First-principles data

DFT (PBEsol) gives PdNiB2 (Pmn21) a DOS within ~0.2 eV of E_F of 0.380 states/eV per atom.
DFT (PBEsol) gives HfWO5 (I4mm) (under 4 GPa) a cell volume per atom of 19 Å3/atom.
r²SCAN+rVV10 gives PtPdSi2 (P21/m) a DOS within ~0.2 eV of E_F of 0.221 states/eV per atom.
DFT (PBE) gives MnCo2 (P-3m1) (uniaxially strained by +2% along [1-100], zero transverse strain) a DOS within ~0.2 eV of E_F of 1.620 states/eV per atom and a mean carrier speed at the Fermi energy of 2.739 10⁵ m/s.